We ran HSE on a defect pair of a Si-on-Hf substitution and a Ti-on-Hf substitution in polar orthorhombic hafnium(IV) oxide (#29) (lowest-energy configuration for each charge state) (remark: the supercell may bias an open shell's anisotropy; not checked against measurements) and found that its min eig(Pij), elastic dipole tensor, q = -1, EF − E_VBM = 0 (positive for expansion) is -15.3 eV, its middle of the three eigenvalues of the elastic dipole P, charge state q = -1, Fermi level pinned at the VBM, P > 0 for expansion is -10.1 eV and its largest principal value of the elastic dipole tensor in charge state -1 with the Fermi level at the VBM (positive for lattice expansion) is 5.3 eV.